Simulation summary

With CCSD(T)//ωB97X-D3(BJ), we obtain for the gas-phase dissociative electron attachment e⁻ + SiF2(NCO) → SiF2 + NCO⁻ (remark: not checked against measurements) a thermochemical threshold energy at 0 K of -0.62 eV.

Calculations on the band of the antisymmetric Hf-O stretch of O bonded to three Hf (mixed with the skeletal bend at Hf bonded to seven O; antisymmetric Hf-O stretch of O bonded to two Hf; one mode per cell) at the reacting site after the step (O)2HfCl2* + H2O → (O)2HfCl(OH)* + HCl (earlier: HfCl4 binds at O-H and loses Cl as HCl, then the grafted group loses Cl as HCl to another O-H) on hydroxylated monoclinic HfO₂(-111) with terminal and bridging OH densities of 2.3 and 2.3 nm⁻² respectively (cell area 1.3 nm²) with rev-vdW-DF2 (remark: such values missed their lab check in r2SCAN+rVV10; the product may have lower forms) yield a harmonic wavenumber of 822 cm-1.

Calculations on the reaction N-H* + ZrCl4 → N-ZrCl3* + HCl (first ligand exchange) on NH₂/NH-terminated β-Si₃N₄(0001) (6.0 NH₂ nm⁻², 6.0 NH nm⁻²) (1.50 nm² surface cell) with HSE06-D3(BJ)//r²SCAN+rVV10 (remark: r2SCAN+rVV10 missed its lab check on barriers; a higher saddle may lie on the way; other bonds change too) yield an activation barrier (from the adsorbed state) of 1.16 eV and an overall barrier (largest rise from any state to a later one, desorption included) of 1.39 eV.

With rev-vdW-DF2, we obtain for CH3 adsorbed on N-terminated ε-TaN(10-11) (remark: this method missed its lab check) an adsorption energy (negative if bound) of -2.75 eV and a formation energy (against CH4(g) and H2(g)) of -0.29 eV.

Calculations on the reaction MoOCl4 → MoOCl4* (between the inhibitors) at a full inhibitor layer of butanal (bound by butanal → C4H7O* + ½ H2; 5.9 per nm²), less one molecule per cell, on bare molybdenum(110) (1.54 nm² supercell) with r²SCAN+rVV10 (remark: not checked against measurements; the top may be a constrained point on the way into the layer) yield a transition-state energy (relative to the separated reactants) of -1.28 eV.

Calculations on the gas-phase reaction Si(NMe2)3(O2CH) → SiH(NMe2)3 + CO2 with CCSD(T)//PBE0-D3(BJ) (remark: not checked against measurements) yield an activation enthalpy at 298 K (one step) of 230.5 kJ/mol.

Calculations on the initial uptake of tricarbonyl(trimethylenemethane)ruthenium after the inhibitor acetic acid (100 Pa; a layer with a one-molecule gap in each cell wherever it stays) on bare TiN(100) versus amorphous SiO2 with 4.1 OH per nm² (precursor at 10 Pa) with transition-state theory on r²SCAN+rVV10 (no better than guessing on published processes) (remark: this method missed its lab check on sticking probabilities; first steps on ideal surfaces, not a film's selectivity; one patch of a glass that a learned potential made; the limits are for a further step that takes 1 s or no time; the reference surface relaxed to a lower form; the slab has a lower form; this approach missed its lab check on selectivity; uptake on TiN(100) is rough) yield a lower limit of log10 of the uptake rate on TiN(100) over that on SiO2 (150 °C) of -0.1, a lower limit of log10 of the uptake rate on TiN(100) over that on SiO2 (250 °C) of -0.1, a upper limit of log10 of the uptake rate on TiN(100) over that on SiO2 (150 °C) of 11.4 and a upper limit of log10 of the uptake rate on TiN(100) over that on SiO2 (250 °C) of 11.5.

Calculations on interstitial H in amorphous In-Ga oxide (In:Ga = 3:1) (180-atom sample no. 2) with HISS + transition-state theory with r²SCAN prefactors (remark: a learned potential made the glass; the activation energy is too high, to judge by measurements) yield an activation energy of the defect's diffusivity (charge +1, 100 to 400 °C) of 1.26 eV and a log10 of the diffusivity's Arrhenius prefactor in cm²/s (charge +1, 100 to 400 °C) of -1.4.

With DFT (r2SCAN), we obtain for H interstitial in 3:1:2 (In:Ga:Zn) amorphous In-Ga-Zn oxide (charge +1, hydroxyl O bonded to Zn at 1.87 and 1.96 Å, next O at 1.88 Å from H) (remark: a learned potential made the glass; this method's wavenumbers just missed their lab check) a harmonic O-H stretch wavenumber of 3554 cm-1, a O-H bond length of 0.973 Å and a Bader charge of H of 0.58 e.

Calculations on an O atom (bonded to 3 In and 1 Ga at 1.90 to 2.56 Å) in amorphous InGaZnO₄ quenched at 270 K/ps (pristine structure from quench run 2) with LAK on r²SCAN geometries (remark: such values missed their lab check; a learned potential made the glass) yield a quadrupole coupling C_Q of ¹⁷O of 3.44 MHz.

Calculations on SiHF₃* on Si-terminated CoSi₂(111) with optB88-vdW//rev-vdW-DF2 (remark: the same calculation in rev-vdW-DF2 missed its lab check) yield an adsorption energy (negative if bound) of -0.27 eV and a formation energy (against HF(g), SiH4(g) and H2(g)) of -4.34 eV.

Calculations on the sigma-3 [1-10] tilt boundary joining the (55-4) plane of one bcc Ta grain to the (-1-18) plane of the other with PBEsol + Landauer transport (remark: the same calculation in r2SCAN missed its lab check) yield a specific resistance of 0.497 fΩ m², a mean electron reflection probability (incident from the (55-4) grain) of 46.5 %, a mean electron reflection probability (incident from the (-1-18) grain) of 47.7 % and a Landauer conductance per area of 0.9471 ×10¹⁵ S/m².

Calculations on the reaction O-H* + butanal → O-(butanal·H)* on amorphous MoO3 with 4.1 OH per nm² (a model of molybdenum's native oxide) (1.46 nm² cell, gas at 10 Pa) with transition-state theory on rev-vdW-DF2//r²SCAN+rVV10 (remark: this method missed its lab check on sticking probabilities; an upper limit; from a constrained structure, not a true saddle; one patch of a glass that a learned potential made; with estimated vibrations) yield a Arrhenius activation energy of the reaction from the adsorbed state (250 °C) of 0.52 eV, a log10 of the rate constant of the reaction from the adsorbed state in s⁻¹ (250 °C) of 6.8, a log10 of the reverse rate constant in s⁻¹ (250 °C) of 7.7 and a log10 of the forward rate per site in s⁻¹, ignoring the reverse reaction (250 °C) of 1.9.

Calculations on Zn/Nb co-substituted wurtzite GaN with cation-site fractions of 4.17% Zn and 2.08% Nb (fully relaxed Ga₄₅Zn₂NbN₄₈ supercell, one special quasi-random structure) with DFT (r2SCAN) (remark: not checked against measurements) yield a lattice constant a of 3.194 Å and a lattice constant c of 5.193 Å.

With r²SCAN+rVV10, we obtain for the reaction SnCl2(g) → SnCl2* (addition to dangling bonds; the Sn atom bridges the two sites) at neighbouring atoms of two dimers in one row (bare Si and bare Si) on bare Si(001)-2×1 (2.36 nm² supercell) (remark: its k-points omit Γ, so the gap may be too wide) a highest occupied level of the slab (before the step, relative to vacuum) of -5.35 eV and a lowest unoccupied level of the slab (before the step, relative to vacuum) of -4.77 eV.

Calculations on La-doped wurtzite AlN with La on 25% of cation sites, filling adjacent (0001) planes one after another (Al₃₆La₁₂N₄₈ cell relaxed to zero stress, spatially uniform P reversal passing through the layered hexagonal configuration) with DFT-LDA (remark: not checked against measurements; the saddle didn't fully converge) yield a switching barrier of 286.5 meV per formula unit.